Relaxed structures from a DFT study of Ge on B's site at the As core of the 90° Shockley partial in BAs (F-43m)

They can include metastable forms and reference structures, such as a clean host or a free molecule. Learned potentials proposed many of the starting structures, and made any amorphous part.

The defect in the dipole's cell (As288B287Ge, net moment 1 μB), relaxed in r2SCAN:
576
Lattice="16.5858 -16.6472 0.0114 18.557 16.6472 -0.0169 0 0 13.5337" pbc="T T T"
As 17.344 -14.207 0.024
B 19.252 -13.496 0.025
As 13.298 -11.436 0.012
As 19.16 -11.425 0.017
B 15.25 -10.734 0.019
B 21.074 -10.705 0.011
As 15.21 -8.651 0.013
As 21.041 -8.654 0.008
B 17.167 -7.964 0.013
As 17.18 -5.888 0.012
As 22.98 -5.927 0.001
B 24.921 -5.277 0.017
B 7.255 -5.166 0.009
B 13.266 -5.171 0.008
B 19.142 -5.203 0.008
As 24.947 -3.237 0.019
As 30.633 -3.206 0.01
As 7.191 -3.075 0.003
As 13.342 -3.085 0.009
As 19.218 -3.13 0.008
B 21.186 -2.452 -0.002
B 3.218 -2.43 0.025
B 15.355 -2.414 0.009
As 15.568 -0.339 0.022
B 0.999 0.352 0.036
B 17.551 0.351 0.004
As 17.783 2.423 0.008
As 6.497 2.489 0.007
As 12.063 2.555 0.024
B 19.771 3.117 0.004
B 32.002 3.135 -0.006
B 13.998 3.179 0.009
As 25.83 5.136 0.009
As 14.074 5.229 0.008
As 19.882 5.193 0.005
B 16.017 5.905 0.005
B 21.865 5.876 0.006
As 10.252 7.979 -0.009
As 16.051 7.965 0.006
As 21.901 7.962 0.005
B 12.19 8.641 0.012
B 17.992 8.66 0.003
B 23.87 8.656 0.008
As 12.18 10.681 0.027
As 17.976 10.73 0.002
As 23.858 10.753 0.003
B 14.1 11.386 0.001
B 19.914 11.431 0.002
As 19.842 13.507 0.003
B 15.945 14.17 -0.003
B 26.877 -2.6 0.082
As 2.998 -0.339 0.067
B 6.747 0.394 0.078
As 27.067 -0.602 0.286
B 11.604 0.572 0.297
B 9.952 0.566 0.992
As 9.329 2.542 1.526
B 10.281 -5.12 1.649
As 10.304 -3.003 1.59
As 29.458 -0.484 1.637
B 7.367 5.968 1.642
As 14.433 -14.225 1.715
B 16.352 -13.502 1.716
As 16.247 -11.429 1.71
As 22.046 -11.397 1.693
B 12.29 -10.747 1.709
B 18.181 -10.731 1.707
As 18.141 -8.66 1.704
As 12.253 -8.642 1.7
As 23.934 -8.65 1.677
B 8.284 -7.954 1.709
B 14.226 -7.954 1.707
B 20.081 -7.965 1.7
B 25.877 -8.003 1.694
As 25.874 -5.975 1.702
As 14.235 -5.864 1.707
As 20.092 -5.903 1.7
As 8.288 -5.83 1.697
B 27.803 -5.308 1.745
B 16.216 -5.19 1.705
B 22.038 -5.227 1.694
As 22.096 -3.165 1.695
As 4.246 -3.103 1.719
As 16.293 -3.111 1.708
B 24.043 -2.514 1.704
B 29.695 -2.532 1.708
B 6.201 -2.363 1.73
B 12.387 -2.352 1.683
B 18.28 -2.427 1.701
As 18.466 -0.353 1.696
As 24.169 -0.44 1.675
B 20.46 0.338 1.674
B 33.248 0.335 1.694
B 14.692 0.366 1.726
As 14.895 2.442 1.702
As 20.723 2.408 1.692
As 3.65 2.454 1.709
Ge 28.806 2.908 1.704
B 16.856 3.127 1.701
B 22.756 3.077 1.691
B 5.525 3.195 1.689
B 11.179 3.308 1.684
As 16.96 5.198 1.697
As 22.845 5.167 1.696
As 11.205 5.311 1.692
As 28.822 5.314 1.697
B 24.847 5.837 1.712
B 13.141 5.938 1.697
B 18.922 5.892 1.697
As 13.158 7.974 1.702
As 18.963 7.967 1.696
As 24.872 7.959 1.701
B 15.089 8.659 1.697
B 20.921 8.663 1.696
As 15.072 10.714 1.697
As 20.909 10.746 1.696
B 16.995 11.416 1.694
B 22.863 11.457 1.696
As 16.926 13.481 1.691
B 18.835 14.196 1.693
As 18.632 16.288 1.7
As 27.799 -3.276 1.776
As 12.727 -0.281 1.768
B 3.972 0.375 1.771
As 26.462 2.228 1.756
As 6.039 -0.265 1.869
B 26.108 0.212 1.875
As 9.847 -0.236 3.028
B 8.353 3.279 3.248
B 9.405 -2.296 3.291
As 8.334 5.3 3.312
As 17.349 -14.206 3.41
B 19.255 -13.49 3.409
As 13.299 -11.439 3.406
As 19.16 -11.425 3.399
B 15.251 -10.736 3.4
B 21.078 -10.72 3.392
As 9.27 -8.65 3.414
As 15.212 -8.655 3.398
As 21.041 -8.665 3.39
B 17.168 -7.966 3.396
B 22.972 -7.982 3.376
B 11.253 -7.943 3.391
As 17.182 -5.891 3.394
As 22.972 -5.943 3.384
As 11.258 -5.826 3.371
B 24.913 -5.317 3.387
B 13.255 -5.155 3.4
B 19.142 -5.204 3.392
B 7.307 -5.105 3.4
As 24.925 -3.299 3.39
As 30.643 -3.201 3.403
As 13.309 -3.06 3.408
As 19.217 -3.133 3.39
As 7.298 -2.969 3.394
B 21.178 -2.451 3.386
B 3.201 -2.434 3.403
B 15.339 -2.406 3.405
As 21.331 -0.376 3.377
As 32.35 -0.394 3.384
As 2.981 -0.341 3.418
As 15.547 -0.333 3.442
B 23.28 0.288 3.355
B 30.373 0.257 3.378
B 1.007 0.354 3.398
B 11.789 0.397 3.442
B 17.553 0.352 3.412
As 17.787 2.425 3.394
As 23.662 2.355 3.428
As 12.025 2.483 3.372
As 6.475 2.558 3.395
B 13.974 3.144 3.391
B 19.777 3.116 3.388
B 32.004 3.131 3.404
As 25.829 5.13 3.428
As 14.062 5.209 3.387
As 19.886 5.195 3.387
B 16.01 5.892 3.388
B 21.871 5.88 3.388
B 27.821 5.88 3.424
B 10.252 5.971 3.376
As 10.253 7.994 3.386
As 16.046 7.956 3.387
As 21.91 7.972 3.386
B 12.195 8.642 3.396
B 17.988 8.654 3.388
B 23.886 8.675 3.39
As 12.189 10.676 3.411
As 17.973 10.724 3.386
As 23.885 10.787 3.385
B 14.104 11.39 3.394
B 19.909 11.426 3.386
As 19.834 13.501 3.384
B 15.954 14.172 3.387
B 26.828 -2.601 3.485
B 25.748 3.002 3.499
As 30.124 2.307 3.564
B 6.928 0.563 3.695
As 26.543 -0.603 3.753
B 8.572 0.558 4.403
As 24.234 -0.563 4.932
As 9.191 2.523 4.926
As 10.292 -3.002 5.042
B 7.375 5.956 5.029
As 14.448 -14.22 5.116
B 16.364 -13.502 5.109
As 16.247 -11.429 5.097
As 22.043 -11.388 5.091
B 12.29 -10.744 5.094
B 18.181 -10.731 5.092
As 18.14 -8.662 5.089
As 23.938 -8.652 5.064
As 12.256 -8.649 5.082
B 14.226 -7.957 5.087
B 20.079 -7.97 5.082
B 25.875 -7.987 5.085
B 8.28 -7.95 5.101
As 25.873 -5.957 5.092
As 14.239 -5.87 5.085
As 20.088 -5.911 5.083
As 8.287 -5.833 5.091
B 27.809 -5.308 5.115
B 16.22 -5.192 5.086
B 22.031 -5.241 5.076
B 10.274 -5.121 5.069
As 27.798 -3.279 5.144
As 22.081 -3.192 5.076
As 4.226 -3.121 5.087
As 16.302 -3.116 5.087
B 24.022 -2.575 5.069
B 29.668 -2.523 5.092
B 6.16 -2.367 5.084
B 18.288 -2.427 5.084
B 12.338 -2.345 5.121
As 18.482 -0.353 5.094
As 29.513 -0.436 5.067
B 20.458 0.344 5.076
B 33.275 0.34 5.074
B 3.852 0.371 5.124
B 14.573 0.372 5.146
As 14.88 2.441 5.091
As 20.71 2.415 5.088
As 3.647 2.461 5.091
B 16.852 3.122 5.084
B 22.72 3.097 5.095
B 28.969 3.084 5.142
B 5.529 3.215 5.092
B 11.129 3.178 5.059
As 11.176 5.237 5.062
As 16.958 5.197 5.081
As 22.837 5.181 5.085
As 28.888 5.178 5.088
B 13.12 5.902 5.079
B 18.922 5.888 5.08
B 24.838 5.858 5.1
As 13.147 7.952 5.084
As 18.962 7.963 5.079
As 24.867 7.968 5.086
B 15.084 8.64 5.078
B 20.92 8.656 5.079
As 15.075 10.695 5.076
As 20.905 10.738 5.077
B 16.996 11.412 5.079
B 22.856 11.444 5.076
As 16.933 13.482 5.077
B 18.846 14.197 5.08
As 18.664 16.29 5.082
As 5.803 -0.285 5.175
As 12.495 -0.257 5.242
As 26.992 2.332 5.15
B 27.552 0.292 5.275
As 8.678 -0.265 6.406
B 9.136 -2.326 6.666
As 21.419 -0.38 6.731
B 23.465 0.299 6.699
B 30.422 0.293 6.734
As 23.742 2.367 6.743
B 8.351 3.258 6.66
As 8.325 5.284 6.716
As 17.354 -14.205 6.801
B 19.259 -13.493 6.796
As 13.296 -11.442 6.788
As 19.163 -11.422 6.785
B 15.248 -10.736 6.787
B 21.078 -10.701 6.779
As 9.281 -8.674 6.784
As 15.208 -8.654 6.782
As 21.045 -8.648 6.775
B 11.256 -7.96 6.77
B 17.166 -7.964 6.78
B 22.981 -7.963 6.759
As 11.272 -5.852 6.752
As 17.181 -5.889 6.78
As 22.988 -5.916 6.768
B 24.934 -5.261 6.783
B 7.254 -5.164 6.78
B 13.264 -5.173 6.776
B 19.144 -5.202 6.775
As 24.964 -3.21 6.79
As 30.647 -3.231 6.766
As 7.191 -3.073 6.772
As 13.341 -3.086 6.777
As 19.222 -3.129 6.776
B 3.22 -2.429 6.795
B 15.354 -2.414 6.777
B 21.194 -2.45 6.766
As 32.371 -0.379 6.76
As 3.005 -0.338 6.841
As 15.569 -0.34 6.791
B 1.012 0.353 6.814
B 6.747 0.395 6.846
B 17.552 0.351 6.774
As 17.783 2.424 6.778
As 30.006 2.37 6.814
As 6.498 2.489 6.773
As 12.062 2.555 6.79
B 25.821 3.011 6.789
B 19.769 3.118 6.777
B 31.952 3.127 6.785
B 13.997 3.179 6.775
As 25.847 5.131 6.775
As 14.074 5.229 6.774
As 19.882 5.193 6.774
B 27.839 5.848 6.772
B 10.251 5.948 6.751
B 16.017 5.905 6.772
B 21.866 5.876 6.777
As 10.252 7.978 6.758
As 16.051 7.964 6.772
As 21.901 7.962 6.774
B 12.192 8.637 6.778
B 17.992 8.659 6.771
B 23.871 8.656 6.778
As 12.184 10.674 6.791
As 17.977 10.729 6.771
As 23.858 10.753 6.771
B 14.107 11.37 6.764
B 19.915 11.431 6.771
As 19.843 13.506 6.773
B 15.947 14.175 6.764
B 26.908 -2.587 6.857
As 27.212 -0.591 7.129
B 11.603 0.571 7.064
B 9.952 0.566 7.759
As 29.487 -0.562 8.322
As 9.329 2.542 8.293
As 23.935 -8.649 8.444
B 10.281 -5.122 8.416
As 10.304 -3.004 8.357
B 12.386 -2.352 8.45
As 24.232 -0.409 8.444
B 20.478 0.339 8.438
B 7.368 5.969 8.409
As 14.424 -14.217 8.483
B 16.35 -13.5 8.484
As 16.247 -11.428 8.477
As 22.047 -11.396 8.46
B 12.26 -10.781 8.475
B 18.181 -10.729 8.475
As 12.239 -8.669 8.467
As 18.142 -8.658 8.47
B 8.288 -7.961 8.475
B 14.215 -7.967 8.474
B 20.083 -7.961 8.467
B 25.876 -8.003 8.46
As 25.873 -5.975 8.469
As 14.231 -5.873 8.474
As 20.097 -5.898 8.466
As 8.29 -5.834 8.464
B 27.805 -5.324 8.512
B 16.214 -5.194 8.472
B 22.046 -5.218 8.461
As 27.8 -3.299 8.549
As 22.111 -3.152 8.462
As 4.247 -3.103 8.487
As 16.293 -3.113 8.475
B 29.702 -2.586 8.463
B 24.063 -2.493 8.474
B 6.201 -2.362 8.498
B 18.283 -2.427 8.467
As 18.476 -0.354 8.461
As 12.727 -0.282 8.534
B 33.242 0.342 8.462
B 3.978 0.376 8.541
B 14.69 0.366 8.492
As 26.735 2.309 8.527
As 14.893 2.442 8.469
As 20.735 2.408 8.457
As 3.657 2.455 8.477
B 28.871 2.982 8.47
B 16.853 3.128 8.468
B 22.774 3.073 8.458
B 5.529 3.196 8.456
B 11.178 3.307 8.451
As 28.83 5.12 8.462
As 16.959 5.199 8.465
As 22.854 5.165 8.462
As 11.204 5.31 8.458
B 24.856 5.833 8.478
B 13.141 5.936 8.464
B 18.921 5.892 8.464
As 13.158 7.972 8.469
As 18.962 7.967 8.463
As 24.875 7.954 8.467
B 15.089 8.656 8.465
B 20.92 8.663 8.463
As 15.073 10.709 8.465
As 20.909 10.746 8.463
B 16.994 11.417 8.462
B 22.863 11.457 8.464
As 16.922 13.484 8.458
B 18.833 14.198 8.462
As 18.628 16.289 8.472
As 6.041 -0.264 8.638
B 26.199 0.278 8.654
As 9.846 -0.235 9.794
B 8.354 3.278 10.016
B 22.972 -7.98 10.142
As 11.258 -5.831 10.135
B 9.405 -2.296 10.057
As 21.352 -0.372 10.141
As 32.285 -0.387 10.12
B 23.312 0.294 10.125
B 30.241 0.298 10.096
As 29.971 2.377 10.119
As 12.025 2.483 10.139
B 19.776 3.116 10.147
B 31.936 3.116 10.144
As 8.334 5.3 10.079
B 21.872 5.88 10.15
B 10.252 5.97 10.142
B 15.939 14.177 10.149
As 17.354 -14.205 10.17
B 19.258 -13.49 10.173
As 13.289 -11.45 10.163
As 19.16 -11.425 10.166
B 15.244 -10.743 10.165
B 21.078 -10.719 10.159
As 9.279 -8.678 10.163
As 15.207 -8.66 10.163
As 21.042 -8.664 10.156
B 11.251 -7.95 10.152
B 17.165 -7.968 10.161
As 17.182 -5.892 10.16
As 22.973 -5.941 10.151
B 24.913 -5.314 10.154
B 13.253 -5.158 10.165
B 19.143 -5.203 10.157
B 7.307 -5.104 10.163
As 24.927 -3.294 10.159
As 30.638 -3.213 10.176
As 13.309 -3.062 10.174
As 19.221 -3.131 10.156
As 7.298 -2.969 10.159
B 26.829 -2.596 10.248
B 3.2 -2.434 10.17
B 15.338 -2.407 10.17
B 21.185 -2.447 10.151
As 2.98 -0.342 10.185
As 15.548 -0.333 10.206
B 1.005 0.354 10.164
B 11.789 0.397 10.209
B 17.555 0.352 10.174
As 17.787 2.425 10.157
As 23.706 2.356 10.178
As 6.476 2.558 10.163
B 25.808 3.007 10.23
B 13.972 3.144 10.158
As 25.84 5.126 10.193
As 14.061 5.209 10.155
As 19.887 5.194 10.151
B 27.837 5.841 10.159
B 16.009 5.893 10.156
As 10.252 7.993 10.152
As 16.045 7.957 10.156
As 21.91 7.972 10.151
B 12.194 8.638 10.165
B 17.987 8.654 10.155
B 23.886 8.674 10.153
As 12.187 10.668 10.182
As 17.972 10.725 10.153
As 23.886 10.786 10.15
B 14.101 11.381 10.162
B 19.908 11.426 10.153
As 19.832 13.501 10.151
As 26.529 -0.59 10.5
B 6.93 0.563 10.463
B 8.573 0.558 11.17
As 24.237 -0.561 11.728
As 9.192 2.523 11.694
As 14.436 -14.222 11.843
As 12.255 -8.65 11.844
As 23.937 -8.654 11.831
B 8.28 -7.95 11.847
B 20.077 -7.972 11.849
As 14.239 -5.871 11.85
As 20.086 -5.911 11.849
As 8.287 -5.834 11.848
B 22.029 -5.242 11.843
B 10.274 -5.121 11.832
As 22.08 -3.191 11.843
As 10.292 -3.002 11.807
B 24.02 -2.576 11.839
B 6.16 -2.367 11.85
B 18.288 -2.427 11.848
As 29.462 -0.437 11.828
B 20.457 0.344 11.834
B 33.233 0.337 11.826
As 20.709 2.415 11.842
B 16.852 3.122 11.848
B 22.718 3.097 11.834
B 28.957 3.084 11.815
B 11.129 3.179 11.826
As 11.176 5.237 11.829
As 16.959 5.197 11.847
As 22.836 5.18 11.846
As 28.884 5.177 11.844
B 13.12 5.903 11.847
B 18.922 5.887 11.845
B 7.374 5.954 11.796
As 18.962 7.963 11.845
As 24.867 7.968 11.849
B 15.082 8.642 11.848
B 20.92 8.656 11.844
As 15.07 10.699 11.849
As 20.905 10.738 11.842
B 16.992 11.415 11.843
B 22.856 11.444 11.842
As 16.925 13.485 11.841
B 18.84 14.197 11.842
As 18.641 16.288 11.833
B 16.356 -13.505 11.856
As 16.243 -11.431 11.858
As 22.042 -11.389 11.858
B 12.286 -10.746 11.853
B 18.178 -10.734 11.858
As 18.138 -8.663 11.854
B 14.225 -7.958 11.852
B 25.873 -7.989 11.851
As 25.869 -5.961 11.859
B 27.803 -5.309 11.882
B 16.219 -5.193 11.851
As 27.786 -3.281 11.91
As 4.226 -3.122 11.853
As 16.302 -3.117 11.852
B 29.652 -2.519 11.854
B 12.338 -2.346 11.887
As 18.482 -0.352 11.855
As 5.803 -0.286 11.941
B 3.852 0.371 11.89
B 14.574 0.372 11.911
As 26.979 2.336 11.912
As 14.88 2.441 11.857
As 3.647 2.46 11.857
B 5.529 3.214 11.859
B 24.837 5.859 11.857
As 13.146 7.952 11.853
As 12.495 -0.257 12.008
B 27.505 0.295 12.04
As 8.679 -0.265 13.173
B 9.136 -2.327 13.432
As 30.13 2.3 13.373
B 8.35 3.258 13.427
As 9.271 -8.648 13.535
B 11.258 -7.954 13.532
B 22.975 -7.97 13.525
As 11.272 -5.847 13.516
As 21.394 -0.379 13.5
As 32.362 -0.395 13.526
B 30.416 0.244 13.494
B 23.419 0.293 13.468
As 23.69 2.363 13.493
B 25.75 3.01 13.519
As 8.325 5.284 13.483
B 10.251 5.949 13.518
B 27.82 5.886 13.509
